We ran G0W0@ωB97X-D3(BJ)//ωB97X-D3(BJ) on gaseous FeCpEt(CO) (name: carbonyl(cyclopentadienyl)(ethyl)iron) (remark: not checked against measurements; a ground state's spin is unsure) and found that its binding energy of occupied level 13, counted from the highest, with levels of like energy grouped is 15.0 eV, its binding energy of occupied level 14, counted from the highest, with levels of like energy grouped is 15.3 eV, its binding energy of occupied level 15, counted from the highest, with levels of like energy grouped is 15.7 eV, its binding energy of occupied level 16, counted from the highest, with levels of like energy grouped is 17.8 eV, its binding energy of occupied level 17, counted from the highest, with levels of like energy grouped is 18.1 eV and its binding energy of occupied level 18, counted from the highest, with levels of like energy grouped is 18.2 eV.
We ran G0W0@ωB97X-D3(BJ)//ωB97X-D3(BJ) on gaseous Hmmp (name: 1-methoxy-2-methyl-2-propanol) and found that its binding energy of occupied level 13, counted from the highest, with levels of like energy grouped is 19.0 eV.